Within r²SCAN, Ba2SeH2 in I4/mmm is found to have a shear modulus (Hill average) of 18.37 GPa, a Young's modulus (Hill average) of 47.05 GPa, a Poisson's ratio (Hill average) of 0.281, a longitudinal speed of sound in a polycrystal of 3.519 km/s, a transverse speed of sound in a polycrystal of 1.944 km/s and an elastic Debye temperature of 222.7 K.
CuPtFe in Imm2 was studied in MACE-MPA-0 (machine-learned potential), where its shear modulus (Hill average) equals 66.11 GPa, its Young's modulus (Hill average) equals 177.0 GPa, its Poisson's ratio (Hill average) equals 0.339, its longitudinal speed of sound in a polycrystal equals 4.570 km/s, its transverse speed of sound in a polycrystal equals 2.257 km/s and its elastic Debye temperature equals 317.5 K.
Within PET-OMat-S (machine-learned potential), AuPd2Co3Y6C3 in C2/m is found to have a shear modulus (Hill average) of 52.21 GPa, a Young's modulus (Hill average) of 135.6 GPa, a highest zone-centre vibration of the computed cell of 827.1 cm⁻¹, an energy of mixing from Y2CoPdC and Y2CoAuC in the P4/mmm structure of -1.045 meV/atom, a Poisson's ratio (Hill average) of 0.298 and a longitudinal speed of sound in a polycrystal of 5.047 km/s.
Co2FeRh6Ti3 in C2/m was studied in PET-OMat-S (machine-learned potential) (remark: not the ground state), where its shear modulus (Hill average) equals 89.84 GPa, its Young's modulus (Hill average) equals 222.8 GPa, its highest zone-centre vibration of the computed cell equals 257.5 cm⁻¹, its energy of mixing from TiRh2Co and TiRh2Fe in the P4/mmm structure equals 2.423 meV/atom, its Poisson's ratio (Hill average) equals 0.240 and its longitudinal speed of sound in a polycrystal equals 5.227 km/s.